DFT results

ordered ZrBr$_{0.5}$Cl$_{0.5}$ [R3m], temperature: 300
functional: a constant relaxation time in r2SCAN with spin-orbit coupling
Seebeck coefficient α (no doping, 300 K): -37 uV/K

LiPbTb$_3$Te$_3$ [Pm$\bar{3}$m], temperature: 300
functional: a constant relaxation time in r2SCAN with spin-orbit coupling
Seebeck coefficient α (no doping, 300 K): 3 uV/K

TbNbRu$_2$ [Fm$\bar{3}$m], temperature: 300
functional: a constant relaxation time in r2SCAN with spin-orbit coupling
Seebeck coefficient α (no doping, 300 K): -7 uV/K

HoZnBiO [P4/nmm], temperature: 300
functional: a constant relaxation time in r2SCAN with spin-orbit coupling
Seebeck coefficient α (no doping, 300 K): -9 uV/K

AgBiTe2 [R-3m], temperature: 300
functional: a constant relaxation time in r2SCAN with spin-orbit coupling
Seebeck coefficient α (no doping, 300 K): 10 uV/K

Li$_2$TbTl [Fm$\bar{3}$m], temperature: 300
functional: a constant relaxation time in PBEsol with spin-orbit coupling
Seebeck coefficient α (no doping, 300 K): -19 uV/K

TiRuRhIn [R$\bar{3}$m], temperature: 300
functional: a constant relaxation time in r2SCAN with spin-orbit coupling
Seebeck coefficient α (no doping, 300 K): -5 uV/K

KCuZrTe$_3$ [Cmcm], temperature: 300
functional: a constant relaxation time in r2SCAN with spin-orbit coupling
Seebeck coefficient α (no doping, 300 K): -37 uV/K

Li$_2$TbGa [Fm$\bar{3}$m], temperature: 300
functional: a constant relaxation time in PBEsol with spin-orbit coupling
Seebeck coefficient α (no doping, 300 K): -13 uV/K

CaMgPb [P4/nmm], temperature: 300
functional: a constant relaxation time in PBE with spin-orbit coupling
Seebeck coefficient α (no doping, 300 K): -6 uV/K

AuTe₂Cl [Cmcm], temperature: 300
functional: a constant relaxation time in r2SCAN with spin-orbit coupling
Seebeck coefficient α (no doping, 300 K): -3 uV/K